Calculated properties

When Pt4PdAu (P2/m) is calculated with optB88-vdW (remark: doubtful: it includes the strain energy of another functional's geometry), the mixing energy relative to Pt2Pd and Pt2Au in the I4/mmm structure is -6.175 meV/atom.